First-principles data

- C2H8AgClN2O4 (space group P21/c, #14): r2SCAN+rVV10 nearest neighbours (N–H) 1.02 Å, nearest neighbours (C–H) 1.09 Å, nearest neighbours (O–Cl) 1.44 Å, nearest neighbours (Ag–N) 2.15 Å